crystal & space group & case & method & remark & surface energy σ [J/m2] \\
\hline
rhombohedral BeGeAs$_{2}$ & #160 & (11-20) slab, film thickness 5.7 Å & rev-vdW-DF2 & doubtful: it includes the strain energy of another functional's geometry & 0.92 \\
trigonal HgZnS$_{2}$ & #156 & (11-20) slab, film thickness 7.9 Å & PBEsol+U & doubtful: it includes the strain energy of another functional's geometry & 0.25 \\